First-principles data

MoLaO4 in C2/c, no. 15 / PET-OMat-S (machine-learned potential) / lowest optical phonon at the zone centre (negative if imaginary) 99.25 cm⁻¹
Hf2ScN3 in P-3m1, no. 164 / PET-OMat-S (machine-learned potential) / lowest optical phonon at the zone centre (negative if imaginary) 103.9 cm⁻¹
Mg2CdHgTe4 in P3m1 / GGA-PBEsol / lowest optical phonon at the zone centre (negative if imaginary) 20.89 cm⁻¹
NiRhCaSi2 in I-4m2, no. 119 / GGA-PBEsol / lowest optical phonon at the zone centre (negative if imaginary) 174.8 cm⁻¹